According to linear response in PBEsol, Ca2ZnSi3 in Imm2 has a dimensionless e-ph coupling constant of 0.42.